* clean (0001) surface of ruthenium, reaction [C2H3O2]* + AlMe3 → Me* + [C2H3O2]AlMe2* (AlMe3 = trimethylaluminium) at a full inhibitor layer of acetic acid (bound by AcOH → C2H3O2* + ½ H2; 7.6 per nm²), 1.57 nm² cell: r2SCAN+rVV10 Bader charge on the reacting Ru atom in the transition state 0.21 e, Bader charge on the reacting O atom in the transition state -1.21 e, Bader charge on the reacting Al atom in the transition state 2.41 e, Bader charge on the reacting C atom in the transition state -0.76 e